Calculated properties

Crystal  Space group  Theory  Result
K2CuCl3F  Amm2  r²SCAN+rVV10  formation enthalpy -1.87 eV/atom
Cs16Lu5Al11O32  P1  DFT-HSE06  formation enthalpy -2.61 eV/atom
BAs2O4F  P1  DFT-PBE  V/N 18.5 A^3/atom
Cs4K3NiO2(O2)3  P-1  r²SCAN+U  ρ 3.97 g/cc; energy relative to competing phases 66 meV per atom; total DOS at the Fermi energy 0.38 per eV per atom